DFT results

Q: What does r²SCAN ΔSCF give for titanium at the lanthanum position in hexagonal lanthanum sesquioxide (P-3m1, #164) (charge +1, atom: O with 5 La at 2.43 to 2.81 Å, 3.5 Å from the defect) (remark: such values missed their lab check)?
A: The core-level O 1s binding-energy shift (relative to the same site in the perfect crystal) is -0.17 eV, the core-level O 1s binding-energy shift (relative to the mean over O's sites in the perfect crystal) is -0.43 eV, the initial-state part of the O 1s shift (relative to the same site in the perfect crystal) is -0.20 eV and the final-state (screening) part of the O 1s shift (relative to the same site in the perfect crystal) is 0.03 eV.

Q: What does LAK ΔSCF on r²SCAN geometries give for an O atom (neighbours Zn at 1.84 Å (which has 3 O), Zn at 1.97 Å (5 O), In at 2.08 Å (5 O); 2.98 Å from the defect) at an O vacancy holding one H (charge +1; as H on metal; the missing O was bonded to 2 In, 1 Ga and 1 Zn; nearest metals Ga at 1.7 Å, In at 2.4 Å, Zn at 2.6 Å, In at 2.8 Å and Zn at 3.2 Å) in amorphous InGaZnO4 (remark: not checked against measurements; a learned potential made the glass; without the cell's charged background, about 0.2 eV higher per unit of positive charge)?
A: The core-level O 1s binding-energy shift (relative to its element's mean in the defect-free film) is -0.37 eV.

Task: estimate the LAK ΔSCF on r²SCAN geometries result for an O atom (bonded to 2 Hf at 1.98 to 2.19 Å and 1 Ta at 2.09 Å; 3.0 Å from the defect's centre; 2.0 Å into the monoclinic HfO2(001) from the electrode's outer plane) at O on N's site (in the electrode's outer plane) in a stack of monoclinic-phase HfO2(001) capacitor with TaN(001) electrodes (remark: atoms' shifts narrowly missed their lab check; one small model of the interface; the stack has a lower, rebuilt form; the shift's zero is unsure by a few tenths of an eV).
Answer: core-level O 1s binding-energy shift (relative to the mean line 3 to 5.5 Å from the metal in the monoclinic HfO2(001) without the defect) -0.22 eV

Q: What does r²SCAN ΔSCF on HSE06 geometries give for an O atom (bonded to 1 Si at 1.69 Å and 2 Al at 1.83 to 1.90 Å; 1.0 Å into the amorphous Al2O3 from the interface) in a stack of Al2O3/Si(001) interface (remark: atoms' shifts narrowly missed their lab check; one small model of the interface)?
A: The core-level O 1s binding-energy shift (relative to the mean line inside the amorphous Al2O3) is 0.76 eV.

Q: What does r²SCAN ΔSCF on r²SCAN+rVV10 geometries give for an O atom (bonded to C and Si, and to Si of the surface) of intact adsorbed SiMe3(OMe) on dried amorphous SiO2, with strained, exposed Si and 1.4 free OH per nm² (coverage 0.69 per nm²) (remark: not checked against measurements; one small patch, and a learned potential made the glass; the surface is metastable, as it has a lower form)?
A: The core-level O 1s binding-energy shift (relative to O bonded to C and Si in gaseous SiMe3(OMe)) is 2.48 eV, the initial-state part of the O 1s shift (relative to O bonded to C and Si in gaseous SiMe3(OMe)) is 3.46 eV and the final-state (screening) part of the O 1s shift (relative to O bonded to C and Si in gaseous SiMe3(OMe)) is -0.98 eV.

Task: estimate the HSE06 ΔSCF on r²SCAN geometries result for a missing tin atom in alpha-tin(II) oxide (P4/nmm, #129) (charge -2, atom: O with 3 Sn at 2.09 to 2.12 Å, 2.5 Å from the defect) (remark: such values missed their lab check).
Answer: core-level O 1s binding-energy shift (relative to the perfect crystal) -0.82 eV

Task: estimate the r²SCAN ΔSCF on r²SCAN+rVV10 geometries result for an O atom (bonded to Mo, and to Ti of the surface; accepting an H bond from O) of intact adsorbed MoOCl4 on TiN(111) with a mixed O/OH termination (O:OH = 2:1) filling all sites of the next N layer (adsorbate coverage of 1.08 per nm²) (remark: not checked against measurements; an idealized termination; a bond of the surface opens).
Answer: core-level O 1s binding-energy shift (relative to O bonded to Mo in gaseous MoOCl4, after adding the adsorbate-free surface's work function) -5.49 eV, initial-state part of the O 1s shift (relative to O bonded to Mo in gaseous MoOCl4, after adding the adsorbate-free surface's work function) -3.45 eV and final-state (screening) part of the O 1s shift (relative to O bonded to Mo in gaseous MoOCl4, after adding the adsorbate-free surface's work function) -2.04 eV

Q: What does LAK ΔSCF on r²SCAN geometries give for an O atom (of a hydroxyl; neighbours Ga at 1.89 Å (which has 4 O), Zn at 1.99 Å (4 O), Zn at 2.12 Å (5 O); H at 0.981 Å; 0.98 Å from the defect) at interstitial H (charge -1; as a hydroxyl; nearest metals Ga at 2.3 Å, Zn at 2.4 Å, Zn at 2.5 Å, Zn at 2.6 Å and Zn at 2.6 Å) in a-In–Ga–Zn–O with cation ratio In:Ga:Zn = 1:3:6 (remark: a learned potential made the glass; metals trap two of the electrons, and in HSE06 such forms are almost never as stable as charge +1; includes a lasting rearrangement of the glass; without the cell's charged background, about 0.2 eV higher per unit of positive charge)?
A: The core-level O 1s binding-energy shift (relative to its element's mean in the defect-free film) is 1.87 eV.